When a surface Hf atom (bonded to 5 O and H, and to C of the adsorbate; 0.8 Å below the adsorbate-free surface's top heavy atom) beside intact adsorbed AlEt3 on pristine monoclinic HfO2(001) (coverage 0.95 per nm²) is calculated with HSE06 ΔSCF on r2SCAN+rVV10 geometries (remark: its lab check passed, but had no case like this; the surface is metastable, as it has a lower form; its calibration, in a metal, may not carry over; at best metastable, as a reacted form is lower; less sure for a transition metal in a compound), the core-level Hf 4f7/2 binding energy (from the vacuum level of the adsorbate-free surface, calibrated to one measured line) is 22.20 eV.